Calculated properties

r2SCAN with a full core hole run on low-density non-crystalline InGaZnO4 (mass density 5.24 g/cm³), O atom (of a hydroxyl; neighbours Zn at 1.97 Å (which has 4 O), In at 2.12 Å (4 O), In at 2.49 Å (6 O); H at 0.975 Å; 0.97 Å from the defect) at interstitial H (charge +1; as a hydroxyl; nearest metals Zn at 2.4 Å, In at 2.6 Å, In at 2.9 Å, In at 3.1 Å and Ga at 3.2 Å), 1 eV broadening, energy scale calibrated to ZnO's measured peak (remark: not checked against measurements; a learned potential made the glass) finished: O K-edge absorption cross section at the 1st of 2 peaks = 1.36 Mb, oxygen K-edge photoabsorption cross section at peak 2 of 2 = 0.59 Mb
r2SCAN with half a core hole run on amorphous phase of In-Ga-Zn-O with 2:1:3 cation stoichiometry, O atom (neighbours Zn at 1.92 Å (which has 4 O), Zn at 2.02 Å (4 O), In at 2.16 Å (5 O), Zn at 2.16 Å (4 O); 2.25 Å from the defect) at an O vacancy (charge 0; the missing O was bonded to 3 In and 1 Zn; nearest metals In at 1.9 Å, Zn at 2.3 Å, In at 2.4 Å, In at 2.5 Å and Zn at 2.8 Å), 1 eV broadening, energy scale calibrated to ZnO's measured peak (remark: not checked against measurements; a learned potential made the glass; it may ionize in a larger cell) finished: O K-edge absorption cross section at the 1st of 4 peaks = 0.82 Mb, oxygen K-edge photoabsorption cross section at peak 2 of 4 = 0.83 Mb, σ_abs at the 3rd of 4 O K-edge peaks = 1.06 Mb, absolute height of the 4th of 4 oxygen K-edge XAS peaks = 1.04 Mb